DFT results

crystal, symmetry, system, method, remark, conduction band minimum below the vacuum level [eV]
lanthanum orthovanadate, "I4₁/a, #88", "(001) face, 11.9 Å thin film", r2SCAN, -, 3.7
Na2Li2SrP2, R-3m, "(11-20) surface, 11.1 Å film", SCAN+rVV10, -, 2.4
Sr₂MgSb₂, "Cmc2₁, #36", "(110) face, 9.2 Å thin film", r2SCAN, -, 2.1
Hg₂ZnSTe₂, "I4̄m2, #119", "(100) face, 8.7 Å thin film", r2SCAN, -, 4.4
Zn₃S₂Te, "P6₃mc, #186", "(101̄0) face, 6.8 Å thin film", HSE06, -, 3.7
Sr₂TeBr₂, "P3̄m1, #164", "(112̄0) face, 4.7 Å thin film", r2SCAN, -, 1.9
InAl₄As₂Sb₃, "Cm, #8", "(010) face, 6.4 Å thin film", HSE12, -, 4.6
PtSSe, "R3̄m, #166", "two-dimensional (2D) nanosheet, thickness of 2 layers", optB88-vdW, -, 5.0
InGa5Te3Se3, Cm, "sheet, 1 layer", r²SCAN+D3(BJ)+SOC, doubtful, 3.5
Sr3CoC3N3, P63/m, "(0001) surface, 8.0 Å film", N12-SX, -, 1.4
Sr₂Bi₂O₂S₃, "C2/m, #12", "(010) face, 5.9 Å thin film", HISS, doubtful, 3.5
InGa₃BP₅, "R3m, #160", "(112̄0) face, 7.6 Å thin film", PBEsol, -, 4.3